We ran DFT-r2SCAN on an In atom (with a share of the trapped electrons; neighbours O at 2.15, 2.15, 2.22, 2.23 and 2.50 Å; nearest metal In at 2.98 Å; 2.0 Å from the defect) at an O vacancy with one H 4.1 Å away (charge -1; as H on metal; the missing O was bonded to 2 Ga and 1 Zn; the metals nearest to the vacant site are In at 2.0 Å, In at 2.1 Å, In at 2.4 Å, Ga at 2.8 Å and Ga at 3.5 Å) in a-InGaZnO₄ (remark: such values missed their lab check, which had only other elements; a learned potential made the glass; it may ionize in a larger cell; metals trap two of the electrons, and in HSE06 such forms are almost never as stable as charge +1) and found that its ¹¹⁵In nuclear quadrupole coupling constant (C_Q) is 159 MHz and its quadrupole asymmetry parameter η is 0.67. When F on N's site with added H near the interface of Al2O3 on GaN(0001) (4.7 Å into the GaN from interface 1, the Ga face, (0001), of GaN against Al2O3) is calculated with HISS (remark: one site in one model; shallow levels aren't counted; its depth differs with its charge), the equilibrium charge state with E_F = E_VBM of GaN is 3 e and the favored charge state under n-type-limit conditions, E_F = E_C of GaN is 1 e. When an O atom (neighbours Ga at 1.86 Å (which has 4 O), Zn at 1.98 Å (4 O), Zn at 2.00 Å (5 O)) in amorphous Ga-Zn oxide (Ga:Zn = 2:1) (defect-free, quenched sample 3, 1 eV broadening, energy scale calibrated to ZnO's measured peak) is calculated with r²SCAN with a full core hole (remark: not checked against measurements; a learned potential made the glass), the O K-edge XAS peak cross-section (1st of 4 peaks) is 0.89 Mb, the σ_abs at O K-edge peak 2 of 4 is 0.88 Mb, the oxygen K-edge X-ray absorption cross section at peak 3 of 4 is 0.76 Mb and the O K-edge XAS intensity at the top of peak 4 of 4 (as a cross section) is 0.48 Mb. When Ba on Hf's site next to interstitial F in monoclinic HfO2 (space group P21/c) (charge 0, spin 1/2, about C1 symmetry, nucleus: O with 3 Hf at 2.06 to 2.18 Å and 1 Ba at 2.52 Å, 4.79 Å from the atom with the most spin) is calculated with r²SCAN on HSE06 geometries (remark: a lower, rearranged state exists), the C_Q(¹⁷O) is 0.44 MHz and the spin-up minus spin-down electron count in the atom's Voronoi cell is 0.022 electrons.